Calculated properties

Calculations on a substrate-free ZrO$_{2}$ film 3 cation layers thick, cut parallel to the (111) plane of the monoclinic P21/c crystal (in-plane lattice constants optimized, areas taken before relaxation, unpassivated) with r²SCAN+rVV10 (remark: not checked against measurements) yield an avg. bond length of surface O (CN = 2) of 1.99 Å, a mean Bader charge of 2-coordinate oxygen at the surface of -1.26 e, an avg. bond length of surface O (CN = 3) of 2.14 Å, a mean Bader charge of 3-coordinate oxygen at the surface of -1.34 e, an avg. bond length of surface O (CN = 4) of 2.21 Å and a mean Bader charge of 4-coordinate oxygen at the surface of -1.35 e.